Calculated properties

- L12 NbRh3: RPBE DOS near EF (about ±0.2 eV) 0.625 states/eV per atom, Fermi velocity averaged over the Fermi surface 4.911 10⁵ m/s
- ZnSnN2 (space group No. 160): PBE+D3 heat of formation 0.1 eV/atom
- BaSrFeBiO6 (space group No. 216), under uniaxial strain of +1% in the [110] direction: PET-OMat-S (machine-learned potential) (remark: not the ground state) V/N 14 Å³ per atom
- ordered Si2.5Ge0.5C2 (space group No. 82), ε_biax = +0.5% in the (001) plane: PET-OMAD-S+D3(BJ) (machine-learned potential) (remark: without LO-TO splitting) top zone-centre optical mode 775 cm-1
- Bi2FeAlO6 (space group No. 146), under uniaxial strain of -1% in the [0001] direction: PBE (remark: not the ground state) largest local spin magnetic moment μ_spin 4.133 μ_B
- NaMgF3 (space group No. 62), (001) biaxial strain, ε∥ = +2.25%, ε⊥ = 0: PBEsol (remark: without LO-TO splitting) top zone-centre optical mode 462 cm-1
- Nb5C6 (space group No. 193): PBE V/N 12 Å³ per atom
- KBiHf2O6 (space group Amm2), +1.5% biaxial strain in the (100) plane: HSE06@PBE calculated lowest direct band-gap energy E_dir 5.376 eV
- NbAlN2 (space group No. 164): MACE-MPA-0 (machine-learned potential) (remark: without LO-TO splitting) top zone-centre optical mode 652 cm-1
- MnFeCo3Ni3 (space group P-4m2), at 3 GPa: PBEsol a 3.494 Å, cell parameter along the c axis 6.843 Å, ρ 9.215 g/cc, mean nearest-neighbor separation 2.434 Å, smallest first-neighbour distance of iron 2.422 Å, distance from Fe to its farthest first-shell neighbor 2.471 Å
- GeSi2O6 (space group No. 5), +1.5% [010]/[100] shear strain: PBEsol elastic strain energy 0.239 meV/atom, σ_shear 0.391 GPa
- tetragonal PbTiO3, P = 16 GPa: LDA calculated lowest direct band-gap energy E_dir 1.433 eV
- Ta6NiZn (space group No. 200): PET-OMat-S (machine-learned potential) heat of formation 0.0 eV/atom
- Ag2PbO2 (space group C2/c), -3% uniaxial strain along [100], other dimensions held: PET-MAD-S 1.6 (machine-learned potential) elastic strain energy 4.206 meV/atom, uniaxial stress (tension positive) -2.592 GPa
- ordered Ga0.5Al0.5N (space group No. 156): PBE a 3.172 Å, cell parameter along the c axis 5.143 Å, ρ 4.623 g/cc, mean nearest-neighbor separation 1.922 Å, smallest first-neighbour distance of gallium 1.951 Å, distance from Ga to its farthest first-shell neighbor 1.984 Å
- ordered BiTe0.5Se0.5 (space group No. 156), constrained to the Sb2TeSe lattice: r2SCAN+rVV10 calculated lowest direct band-gap energy E_dir 0.211 eV
- CsO3Br (space group R3m): GW (G₀W₀@PBE) calculated band gap 6.4 eV
- ordered Ge0.75Si0.25O2 (space group No. 10), under uniaxial strain of +1.6% in the [001] direction: HSE06@PBE calculated band gap 3.6 eV
- ordered TlGeCl1.5Br1.5 (space group No. 115): PET-OMat-S (machine-learned potential) V/N 32 Å³ per atom
- ordered BaZr0.5Ti0.5O3 (space group No. 38): rigid-ion Morse (force field) (remark: doubtful) V/N 14 Å³ per atom
- Fe2Pt3PdNi2 (space group No. 25): PBE DOS near EF (about ±0.2 eV) 0.843 states/eV per atom, spin polarization around the Fermi energy -50.97 %, largest local spin magnetic moment μ_spin 3.146 μ_B
- GaSbSeTe2, two-dimensional structure: rSCAN ionization potential (IP) 5.3 eV
- Cd4As2Se (space group P-6m2): optB88-vdW V/N 31 Å³ per atom
- Zn6SSe5 (space group P3m1): AM05 elastic modulus C13 47.92 GPa, elastic modulus C33 126.7 GPa, elastic modulus C44 21.47 GPa, Poisson's ratio νH in the Hill approximation 0.342, isotropic aggregate VP 4.526 km s⁻¹, transverse sound velocity vt of the polycrystalline aggregate 2.217 km s⁻¹